## Ba1 Cu1 Si1 Zn1 (space group R3m)
vdW-DF results
formation energy from the elements: -0.25 eV/atom

## Al7 As3 P2 Sb2 (space group R3m)
r2SCAN+D3(BJ) results
calculated band-gap energy: 0.62 eV